Computed values

clean CoSi2(111) surface with Si-Co-Si trilayer termination, reaction MoCl5 → MoCl4* + Cl* at a full inhibitor layer of (dimethylamino)trimethylsilane (bound by SiMe3(NMe2) → SiC5H14N* + H*; 2.7 per nm²), simulation cell cross-section 1.10 nm² | rev-vdW-DF2//r2SCAN+rVV10 (remark: not checked against measurements; includes a rearrangement of the surface; other bonds change too; the inhibitors move aside, over an unknown barrier) | reaction energy before product desorption, relative to the separated reactants -1.80 eV
bare (100) face of TiN, reaction MoO2Cl2 → MoO2Cl2* (between the inhibitors) at a full inhibitor layer of p-toluidine (bound by toluidine → C7H8N* + ½ H2; 5.6 per nm²), less one molecule per cell,, simulation cell cross-section 1.78 nm² | rev-vdW-DF2//r2SCAN+rVV10 (remark: not checked against measurements) | reaction energy before product desorption, relative to the separated reactants -2.27 eV
surface-hydroxylated (-111)-oriented monoclinic HfO2 carrying 2.3 terminally bound and 2.3 bridged OH per nm², reaction O-H* + HfCp(NMe2)3 → O-Hf(NMe2)3* + CpH (HfCp(NMe2)3 = (cyclopentadienyl)tris(dimethylamido)hafnium), simulation cell cross-section 1.31 nm² | r2SCAN+rVV10 (remark: not checked against measurements) | ΔE_rxn (separated reactants → separated products) -1.71 eV
clean Cu(111) surface, reaction HfCl4 → HfCl3* + Cl* at a full inhibitor layer of benzoic acid (bound by PhCOOH → C7H5O2* + ½ H2; 5.4 per nm²), less one molecule per cell,, simulation cell cross-section 1.48 nm² | rev-vdW-DF2//r2SCAN+rVV10 (remark: not checked against measurements; the inhibitors move aside, over an unknown barrier) | reaction energy before product desorption, relative to the separated reactants 0.14 eV